We ran MACE-MPA-0+D3(BJ) (machine-learned potential) on V2Mo2O11 (space group R-3m) and found that its elastic stiffness coefficient c44 is 18.08 GPa and its ν_VRH is 0.245.